Simulation summary

We ran HSE06 hybrid DFT on CaMn2Bi2 (P21/m) (remark: not the ground state) and found that its theoretical band gap E_g is 0.00 eV. When a neutral Bi vacancy in orthorhombic Bi₂CdRa₂ (#72) (30-atom cell, μ_i = μ_i(pure element)) is calculated with DFT (PBEsol) (remark: doubtful: it relaxed to a cell whose proportions differ from the given one's by over 8%), the formation energy E_f is 1.95 eV.